r2SCAN+rVV10 gives a substrate-free HfO$_2$ film 6 cation layers thick, cut parallel to the (010) plane of the monoclinic P21/c crystal (with 2 HCl taken up on each face per 26 Å² cell) (remark: the same calculation in HSE06 missed its lab check; sensitive to the arrangement of H; the k-mesh can miss a band edge) an E$_{vac}$ − E$_{VBM}$(bulk) averaged over both surfaces of 8.44 eV.

r2SCAN+rVV10 predicts that a substrate-free Hf$_{0.5}$Zr$_{0.5}$O$_2$ film 5 cation layers thick, cut parallel to the (101) plane of the tetragonal P42/nmc crystal (indexed on a 3.6 × 3.6 × 5.2 Å cell, Hf and Zr in alternate planes, with 1 HF taken up on each face per 45 Å² cell) (remark: not checked against measurements; sensitive to the arrangement of H; the k-mesh can miss a band edge) has an ionisation energy on the higher-vacuum-level side of 7.67 eV, an ionisation energy I measured to the lower of the slab's two vacuum levels of 7.59 eV, an electron affinity of the surface with the higher vacuum level of 2.96 eV, an electron affinity (EA) on the lower-vacuum-level side of 2.88 eV and a calculated bandgap (counting any surface states) of 4.71 eV.

one-shot HSE06 on r2SCAN+rVV10 orbitals and geometries gives a substrate-free ZrO$_2$ film 6 cation layers thick, cut parallel to the (100) plane of the monoclinic P21/c crystal (with 1 H2O taken up on each face per 28 Å² cell) (remark: this method missed its lab check; sensitive to the arrangement of H; the k-mesh can miss a band edge) an E$_{vac}$ − E$_{VBM}$(bulk) averaged over both surfaces of 7.65 eV.